Formula  System  Functional  Remark  Initial-state energy relative to an isolated neutral dangling bond, gas-phase H2 and a hole at the valence-band maximum of Si0.5Ge0.5 [eV]
germanium dangling bond with two Si back-bonds and one Ge back-bond near the SiO2/Si0.5Ge0.5(001) interface, Si0.5Ge0.5 relaxed  0.9 Å into the Si0.5Ge0.5 from interface 1, total charge +1, reaction: Ge-H + H on an anion → bare Ge + H2  HISS  one path at one site in one model; the reactants have a lower arrangement; the same calculation in HSE06 missed its lab check  0.02